[DD-RSH-CAM] BaTaSbO6 in P312: calculated band gap = 5.99 eV
[DD-RSH-CAM] Cl6 Cr1 In1 Sn1 in P3, trigonal: calculated band gap = 3.64 eV
[DFT-HSE06] CdZn5SSe5 in P3m1, -0.8% uniaxial strain along [11-20]: calculated band gap = 2.29 eV
[DD-RSH-CAM] Al2 O7 Ti2 in C2/c, monoclinic: calculated band gap = 7.05 eV
[DFT-r2SCAN] Ti2AlC MAX phase in P63/mmc, +1.5% biaxial strain in the (10-10) plane: calculated band gap = 0.00 eV; vs measured: unstrained Ti2AlC (MAX phase, P63/mmc): band gap 0 eV (a metal, no gap)
[vdW-DF2] Co13Fe3 in Amm2: calculated band gap = 0.00 eV
[DFT-HSE06] Ge2 Ni1 Y1 in Cmcm, orthorhombic, +3% equibiaxial strain in (010): calculated band gap = 0.00 eV
[rev-vdW-DF2] Mo1 Nb1 S6 W1 in P3m1, trigonal, -1.5% axial strain in the [11-20] direction: calculated band gap = 0.00 eV